RhCo2Pt in I-4m2, #119
functional: HSE06
mean density of states in a window of roughly ±0.2 eV centred on EF: 0.461 states/eV per atom
spin polarization ratio near the Fermi energy: -40.24 %
maximum local spin moment: 2.318 μ_B

SrCaAu2Zn2 in P-3m1, #164, (11-20)-oriented surface, 4.5 Å slab
functional: BEEF-vdW
mean density of states in a window of roughly ±0.2 eV centred on EF: 0.656 states/eV per atom